r2SCAN gives an orthorhombic B2Fe(101) slab [No. 62] (no spin) a surface energy of 2.90 J/m².